Computed values

| Compound | Theory | Formation energy referenced to the atom in crystalline Si [eV] | Reaction energy ΔE for the diffusion step [eV] |
|---|---|---|---|
| Si hopping along Si⁰-Si²⁺-O at a rough Si(001)/SiO2 interface (entry 27: Si-Si 2.45 Å, Si-O-Si 142°) at +1.0% strain | r2SCAN (VASP, relaxed, arrangements: 3) | 2.66 | -0.389 |